Compound & Case & Theory & Remark & Result \\
\hline
h-BN & H$_{\mathrm{i}}$–O$_{\mathrm{N}}$ complex, at the measured lattice, charge +1, spin 1/2, about Cs symmetry, nucleus: B with 3 N at 1.43 to 1.45 Å, 2.97 Å from the atom with the most spin, mean of 2 alike & r²SCAN on HSE06 geometries & - & e²qQ/h for ¹¹B 3.70 MHz; site spin magnetisation (Voronoi-cell integration) 0.008 electrons \\
an O vacancy with added H near the interface of amorphous HfO2 on monolayer WS2 & 1.1 Å into the amorphous HfO2 from interface 1 & HSE06+D3(BJ) & one site in one model; the defect moves or rebonds away from this site; a lower structure may be missing; not checked against measurements & passivation energy relative to a free H atom (positive for binding), E$_F$ at the conduction-band edge of monolayer WS$_2$ 2.40 eV \\